compound; space group; case; theory; remark; result; expt.
TiSnS2Se2; P3m1, no. 156; neutral Sn self-interstitial, 24-atom cell; r2SCAN+D3(BJ); -; theoretical gap between filled and empty levels 0.000 eV; -
Sc2AlN3; Immm, no. 71; -; DFT (PBEsol); -; "lattice constant a 3.061 Å; lattice constant b 4.419 Å; lattice constant c 9.157 Å; density 4.261 g/cm³; mean distance to the nearest neighbour 2.126 Å; shortest distance between two atoms 2.092 Å"; -
ordered GaP0.25As0.75; Pmm2, no. 25; neutral missing As atom (site 2 of 2), 32-atom cell; DFT (PBEsol); doubtful; "net spin moment of the cell 0.083 μB; largest spin moment on one atom 0.006 μB"; -
Co3O4; Fd-3m, no. 227; neutral interstitial N atom, 28-atom cell; PBE0; -; "theoretical widest gap near the Fermi level 2.533 eV; theoretical gap between filled and empty levels 2.533 eV; net spin moment of the cell 1 μB; largest spin moment on one atom 2.782 μB"; -
ordered W0.5Mo0.5SeTe; P-6m2, no. 187; neutral Mo self-interstitial, 24-atom cell, from the pure elements; rev-vdW-DF2; doubtful: the cells may differ in a second way, such as a distortion that only some of them made, so their differences needn't come from the stated change; formation energy 3.01 eV; -
PbSnO2; P4/nmm, no. 129; atomically thin sheet, 1 layer; HSE06@PBE; -; theoretical band gap 3.42 eV; -
L12 PtFe3; Pm-3m; -; DFT (PBE); -; "lattice constant a 3.735 Å; density 11.55 g/cm³; mean distance to the nearest neighbour 2.641 Å; shortest distance between two atoms 2.641 Å"; a = 3.73 Å (L1_2, ordered, below 850 C)
ordered In0.6Al0.4As0.4P0.6; Cm, no. 8; -; DFT (PBE); -; "density 4.233 g/cm³; mean distance to the nearest neighbour 2.482 Å; lattice constant a 21.55 Å; lattice constant b 4.141 Å; lattice constant c 5.856 Å; β of the conventional cell 105.7 °"; -
ScTaC2 (11-20) surface; R-3m, no. 166; 7.9 Å film; DFT (PBEsol); -; work function 3.94 eV; -
Au5Sn; R32; Pb substituting for Sn, 1 in 4; DFT (PBE); doubtful: it includes the strain energy of another functional's geometry; substitution energy 0.47 eV; -
Pt5NiSi3 (010) surface; Amm2, no. 38; 5.6 Å film; DFT (r2SCAN); doubtful: it includes the strain energy of another functional's geometry; surface energy 1.68 J/m²; -
BaZnPF; P4/nmm; (100) surface, 8.3 Å film; vdW-DF2; -; theoretical smallest direct gap 1.318 eV; -